compound; space group; case; method; result
(11-20) EuCo2Al9 surface; P6/mmm; outermost layer 2 Al, subsurface 2 Al and EuCo2Al3 and, on the other side, outermost layer 2 Al, subsurface EuCo2Al3; DFT-r2SCAN; "avg. surface energy γs 1.53 J/m²; average of the principal surface stresses (mean of both faces, tension positive) 0.8 N/m"
Hf2InN; P63/mmc; (10-11) surface, ending in N over In and, on the other side, ending in In over Hf; DFT-r2SCAN; "avg. surface energy γs 1.61 J/m²; average of the principal surface stresses (mean of both faces, tension positive) 1.2 N/m"
SrMoAsO6; P312; (10-10) surface, ending in 2 O over Sr and, on the other side, ending in As over 2 O; r2SCAN+U; "avg. surface energy γs 0.43 J/m²; energy of the lowest unoccupied surface state below the CBM 0.14 eV; average of the principal surface stresses (mean of both faces, tension positive) -0.1 N/m"
Sr2Bi2Ti2OF2; I4/mmm; (001) surface, ending in half a plane of Sr over 2 F and, on the other side, ending in half a plane of Sr over Bi; DFT-r2SCAN; "avg. surface energy γs 0.90 J/m²; average of the principal surface stresses (mean of both faces, tension positive) -0.2 N/m"
(0001) La8GeSe3S4 surface; R-3m; outermost layer 4 S, subsurface 4 La and, on the other side, outermost layer 4 La, subsurface GeSe3; r2SCAN+rVV10; "avg. surface energy γs 1.46 J/m²; average of the principal surface stresses (mean of both faces, tension positive) -0.6 N/m"
Ca9Ge3N2; P-3m1; (10-11) surface, ending in Ca6N2 over Ca3Ge3 and, on the other side, ending in Ca3Ge3 over Ca6N2; DFT-r2SCAN; "avg. surface energy γs 0.81 J/m²; average of the principal surface stresses (mean of both faces, tension positive) -0.1 N/m"
(001) VSe5 surface; Cmcm; outermost layer a half layer of Se, subsurface Se and, on the other side, outermost layer a half layer of Se, subsurface Se and VSe; r2SCAN+rVV10; "avg. surface energy γs 0.40 J/m²; average of the principal surface stresses (mean of both faces, tension positive) 0.4 N/m"
(0001) Cu6Ge surface; R-3m; outermost layer Ge, subsurface Cu and, on the other side, outermost layer Cu, subsurface Cu and Cu; DFT-r2SCAN; "avg. surface energy γs 1.43 J/m²; average of the principal surface stresses (mean of both faces, tension positive) 1.8 N/m"